formula & symmetry & system & theory & remark & density of states N(E) averaged over approximately E$_{F}$ ± 0.2 eV [states/eV per atom] \\
\hline
TiS2 & P63/mmc & - & DFT (PBE) & doubtful & 0.290 \\
ZrTiTe$_{4}$ & P2/m & nanosheet, 2-layer stack & DFT-LDA & doubtful & 0.355 \\
Ni$_{4}$GeSi & - & (010)-oriented slab, ~10 Å thick, indexed on the ordered crystal's axes, outermost Ge replaced by Sn & DFT (PBEsol) & - & 0.631 \\
α-Ti & P63/mmc & (0001) surface, 11.5 Å film & WC & - & 1.419 \\
RhAl3 & Pm-3m & (111) surface, 6.7 Å film & WC & - & 0.419 \\
antimony & - & (0001)-oriented slab, around 15 angstroms thick, outermost antimony swapped out for tin & DFT (PBEsol) & - & 0.694 \\
oP10-iron tetraboride & - & (010) face, 7.9 Å thick film & DFT (PBE) & doubtful & 0.365 \\
Si$_{2}$CGe & P3m1 & - & optB88-vdW & - & 0.137 \\